Computed values

Compound  System  Theory  Remark  Result
bare Rh(111) slab  Al atom (bonded to C and Cl, and to 3 Rh of the surface) of intact adsorbed AlMe2Cl, adsorbed at an areal density of 1.01/nm²  r2SCAN ΔSCF on r2SCAN+rVV10 geometries  its lab check passed, but had no case like this; partly dissociated, with a bond stretched by over 18%; its calibration, in a metal, may not carry over; at best metastable, as a reacted form is lower  Al 2p3/2 XPS peak position on a Fermi-referenced binding-energy scale calibrated with one measured line 72.83 eV
gas-phase dissociative electron attachment e⁻ + VCp → V + Cp⁻  -  CCSD(T)//ωB97X-D3(BJ)  not checked against measurements; a ground state's spin is unsure  0 K thermochemical threshold energy 1.91 eV
Br2 adsorbed on TiN(111), with a full layer of NH in the places of the next N  coverage 1.08 per nm², reacted: split into Br (on Ti) and Br (unbound), 1 Br-Br bond opened  rev-vdW-DF2  an idealized termination  shortest bond from adsorbate Br to surface Ti 2.36 Å
o-phase Hf0.5Zr0.5O2 with W(001) top and bottom electrodes  W atom (bonded to 2 O at 2.17 to 2.18 Å and 7 W at 2.75 to 3.25 Å; in the electrode's outer plane that the polarization points towards) in a stack  PBEsol ΔSCF on r2SCAN geometries  atoms' shifts narrowly missed their lab check; one small model of the interface  Fermi-level-referenced W 4f7/2 binding energy (calibrated with one measured line) 31.27 eV; W 4f chemical shift from the mean binding energy in the electrode interior 0.23 eV; tungsten 4f binding energy shift excluding final-state screening, measured from the average line inside the electrode 0.41 eV; W 4f BE shift due to final-state effects, relative to the mean BE inside the electrode -0.18 eV
amorphous mixed oxide of indium, gallium and zinc in the atomic proportions 5:1:6  O atom (bonded to 2 In and 1 Zn; 3.79 Å from the defect) at interstitial H (charge -1; as a hydroxyl; nearest metals Zn at 2.4 Å, Zn at 2.5 Å, Zn at 2.5 Å, Ga at 2.7 Å and In at 2.8 Å)  LAK on r2SCAN geometries  such values missed their lab check; a learned potential made the glass; it may ionize in a larger cell; metals trap two of the electrons, and in HSE06 such forms are almost never as stable as charge +1; includes a lasting rearrangement of the glass  C_Q(¹⁷O) 3.95 MHz
amorphous HfO2 with 6.7 OH/nm²  dimethylbis(methylcyclopentadienyl)hafnium adsorbed on a full inhibitor layer of acetic acid (bound by AcOH + OH* → C2H3O2* + H2O; 6.7 per nm²), in-plane cell area 1.19 nm²  optB88-vdW//r2SCAN+rVV10  not checked against measurements; one patch of a glass that a learned potential made  energy of molecular adsorption, with negative values meaning bound -1.09 eV
dried a-SiO2 with strained, exposed Si atoms and 1.4 free OH groups per nm²  C atom (in CH3O; bonded to 3 H and O) of reacted SiPh(OMe)3 (split into C8H11O2Si (on O) and CH3O (on Si)), adsorbed at an areal density of 0.69/nm²  HSE06 ΔSCF on r2SCAN+rVV10 geometries  its lab check passed, but had no case like this; one small patch, and a learned potential made the glass; the surface is metastable, as it has a lower form; other products may be lower  binding energy E_b of the carbon 1s level with respect to the vacuum level of the surface without adsorbates (calibrated to one measured line) 291.58 eV
single Ca atom on unsupported 1H-phase TaS2 monolayer with one Ta atom removed  at the transition state for crossing the sheet  rev-vdW-DF2  -  out-of-plane distance from the centre plane of the sheet 3.14 Å; Bader charge on the Ca atom 1.44 e; local magnetic moment on the Ca atom from Hirshfeld partitioning 0.01 μ_B; total magnetic moment 0.45 μ_B; minimum Ca–S separation 2.53 Å; ΔE_def(sheet) 0.77 eV
gas-phase reaction WCl4 + NH3 → WCl3(NH2) + HCl  -  PBE0-D3(BJ)  not checked against measurements  ΔH_rxn at 298 K 43.5 kJ/mol; entropy of reaction at 298 K and 1 bar 16 J/(mol K)
Al in place of one Si atom 3.0 Å below the Co/Si-terminated CoSi(100) surface  -  rev-vdW-DF2  this method missed its lab check on pure metals  energy of segregation from the corresponding site 4.4 Å deep to this site (negative if favorable) 0.02 eV
Al on Hf's site in a stack of monoclinic HfO2(001) between TiN(111) electrodes  3.1 Å from the electrode's outer plane at interface 1, in the monoclinic HfO2, at a site bonded to 6 O, 6.3×10¹³ per cm²  r2SCAN meta-GGA  one site in one model; only its sign was checked against measurements  electron barrier shift (positive for an increase in effective work function) 0.01 eV
Cu in place of one Ti atom 4.2 Å below the Al-terminated γ-TiAl(110) surface  indices of the four-atom cell  BEEF-vdW on rescaled rev-vdW-DF2 geometries  the same calculation in rev-vdW-DF2 missed its lab check on pure metals  E_f(Cu_Ti) with respect to solid Cu and Ti 0.54 eV
amorphous indium-zinc oxide (5:1 In:Zn)  In atom (with a share of the trapped electrons; neighbours O at 2.04, 2.06, 2.08 and 2.13 Å; nearest metal In at 3.02 Å; 2.73 Å from the defect) at an O vacancy (charge 0; the missing O was bonded to 3 In and 1 Zn; nearest metals In at 1.8 Å, Zn at 2.4 Å, In at 2.6 Å, In at 2.7 Å and In at 3.0 Å)  r2SCAN ΔSCF  not checked against measurements; a learned potential made the glass; it may ionize in a larger cell  core-electron binding energy shift ΔCEBE of In 3d from the In mean in the defect-free film 0.37 eV
the reaction CHCC* → CH* + C2* on Si-terminated CoSi2(111) precovered with 16.1 Si per nm²  1.12 nm² cell  RPBE//rev-vdW-DF2  the barrier may be too high, as the path starts above the reactants' lowest state; the surface itself rearranges  energy barrier for the surface reaction from the adsorbed initial state 2.73 eV; ΔE_TS relative to the clean surface (gas-phase reference for both) 2.00 eV
zinc-blende AlAs  P incorporated on the Al sublattice (P_Al), electrically neutral  HSE06 (partly with r2SCAN force constants) + T-matrix and Boltzmann transport  the same calculation in r2SCAN missed its lab check; from a small supercell, whose images affect the defect strongly; the force constants are rough  κ_L at room temperature with 1 × 10¹⁷ defects/cm³ 98.8 W/mK; κ_lat(300 K) at a defect concentration of 1×10¹⁸ cm⁻³ 90.5 W/mK; phonon thermal conductivity at room temperature and a defect density of 1 × 10¹⁹ cm⁻³ 62.6 W/mK; lattice heat conductivity for 1 × 10²⁰ defects per cubic centimetre at room temperature 25.0 W/mK; lattice part of the thermal conductivity at room temperature with 1 × 10²¹ defects per cm³ 7.02 W/mK
low-density amorphous structure of InGaZnO4 at 5.53 grams per cubic centimetre  O atom (bonded to 1 Ga and 2 Zn; 2.94 Å from the defect) at an O vacancy holding one H (charge -1; as H on metal; the missing O was bonded to 2 In and 1 Ga; nearest metals Ga at 2.0 Å, In at 2.6 Å, In at 2.9 Å, Ga at 2.9 Å and Zn at 3.3 Å)  r2SCAN meta-GGA  such values missed their lab check; a learned potential made the glass; metals trap two of the electrons, and in HSE06 such forms are almost never as stable as charge +1; the sign means little, as η is near 1  C_Q(¹⁷O) 3.54 MHz; quadrupolar asymmetry parameter η_Q 1